Calculated properties

1. La2Pd3Al5 (Ibam): r2SCAN meta-GGA net magnetic moment μ 0.00 Bohr magnetons per atom
2. B4 C7 Gd7 Ni2 (I4/mmm): r2SCAN meta-GGA net magnetic moment μ 2.48 Bohr magnetons per atom
3. Ca1 O13 U4 (P-1): r2SCAN meta-GGA net magnetic moment μ 0.00 Bohr magnetons per atom
4. NdThOs3Si3 (P4/nmm): r2SCAN meta-GGA (remark: 4f moments left out) net magnetic moment μ 0.00 Bohr magnetons per atom
5. Na1 Nb1 O3 (R-3c): DFT (PBE) net magnetic moment μ 0.00 Bohr magnetons per atom
6. Cl6 Cs1 Ta1 (Pmn21): r2SCAN meta-GGA net magnetic moment μ 0.00 Bohr magnetons per atom
7. KOH·H2O (Pmm2): r2SCAN+rVV10 net magnetic moment μ 0.00 Bohr magnetons per atom
8. O4 Pt1 Rh2 (P2/m): r2SCAN meta-GGA net magnetic moment μ 0.00 Bohr magnetons per atom
9. CsNa5As2 (P3m1): r2SCAN meta-GGA net magnetic moment μ 0.00 Bohr magnetons per atom
10. ZrAuGa (F-43m): r2SCANh net magnetic moment μ 0.00 Bohr magnetons per atom
11. Na4 O5 W1 (I4): DFT (PBE) net magnetic moment μ 0.00 Bohr magnetons per atom
12. Fe3 K1 O7 Ti1 (P312): r2SCAN+U net magnetic moment μ 0.00 Bohr magnetons per atom
13. Pt3 V2 (I4/mmm): r2SCAN+D4 net magnetic moment μ 0.00 Bohr magnetons per atom
14. Cs1 N2 Re1 S1 (Pbcm): r2SCAN meta-GGA net magnetic moment μ 0.00 Bohr magnetons per atom
15. O2 Te1 (P-421c): HSE06 hybrid DFT net magnetic moment μ 0.00 Bohr magnetons per atom
16. Ba1 Rh1 Sn1 (P63/mmc): r2SCAN meta-GGA net magnetic moment μ 0.00 Bohr magnetons per atom